{"formula": "AgSb2Br12", "sg": "P-1", "case": "+2.4% biaxial strain in the (001) plane", "xc": "r²SCAN+D3(BJ)", "average DOS within approximately ±0.4 eV of the Fermi level [states/eV per atom]": 0.381, "strain energy per atom [meV atom⁻¹]": 2.523, "half-trace of the in-plane stress tensor (compression negative) [GPa]": 0.541}